| Formula | Symmetry | Functional | Result |
|---|---|---|---|
| Mg6ZnS7 | I-4m2 | LDA | electron effective mass m* 0.24 m_e |
| Al2CuPt | P-3m1 | EAM (force field) | volume per atom 17 Å³/atom |